TiBaO₃ in Amm2, No. 38, Lu_Ba, 25% Lu doping by LDA (remark: doubtful) -> total spin moment per cell 0.002 Bohr magnetons, highest spin moment of any atom 0.000 Bohr magnetons
KCuS in P63/mmc, neutral Cu vacancy, 24-atom cell by r2SCAN (remark: doubtful) -> total spin moment per cell 0.254 Bohr magnetons, highest spin moment of any atom 0.045 Bohr magnetons
B20 RuGe in P2₁3, No. 198, Cl_Ge, 6.25% Cl doping by r2SCAN (remark: doubtful) -> total spin moment per cell 1 Bohr magnetons, highest spin moment of any atom 0.231 Bohr magnetons
MgZn3SSe3 in Cm, Au substituting for Mg, 1 in 4 by AM05 (remark: doubtful) -> total spin moment per cell 0.331 Bohr magnetons, highest spin moment of any atom 0.095 Bohr magnetons
ZrBi₂SrO₆ in R3, No. 146, Sn_Bi (site 2 of 2), sublattice concentration 1/8 by r2SCAN+D3(BJ)-ATM -> total spin moment per cell 1 Bohr magnetons, highest spin moment of any atom 0.184 Bohr magnetons
alpha-MoNiO₄, Al_Ni (site 1 of 2), sublattice concentration 1/4 by TASK -> total spin moment per cell 4.992 Bohr magnetons, highest spin moment of any atom 1.642 Bohr magnetons
Zn₆MgS₆Se in R3m, No. 160, neutral v_Zn (site 6 of 6), 42-site supercell by r2SCAN (remark: doubtful: the moment doesn't fit the electron count, so bands are partly filled on this k-mesh) -> total spin moment per cell 1.75 Bohr magnetons, highest spin moment of any atom 0.304 Bohr magnetons
MnK₂Cl₄Br₂ in I4/mmm, No. 139, In_Mn, sublattice concentration 1/4 by r2SCAN+rVV10 (remark: doubtful: the moment doesn't fit the electron count, so bands are partly filled on this k-mesh) -> total spin moment per cell 9.326 Bohr magnetons, highest spin moment of any atom 3.050 Bohr magnetons
Ni₃La₄O₈ in I4/mmm, No. 139 by PBEsol -> total spin moment per cell 1.976 Bohr magnetons, highest spin moment of any atom 0.346 Bohr magnetons
CoTl₃Cl₅ in I4/mcm, No. 140, neutral v_Tl (10-fold site), 36-site supercell by r2SCAN -> total spin moment per cell 13 Bohr magnetons, highest spin moment of any atom 2.606 Bohr magnetons
fergusonite NbYO₄ in C2/c, No. 15, C_O (4-fold site), sublattice concentration 1/16 by LDA -> total spin moment per cell 2 Bohr magnetons, highest spin moment of any atom 0.675 Bohr magnetons
pyrochlore-type In₂Si₂O₇, Pb_In, sublattice concentration 1/8 by r2SCAN (remark: doubtful: the moment doesn't fit the electron count, so bands are partly filled on this k-mesh) -> total spin moment per cell 0.780 Bohr magnetons, highest spin moment of any atom 0.178 Bohr magnetons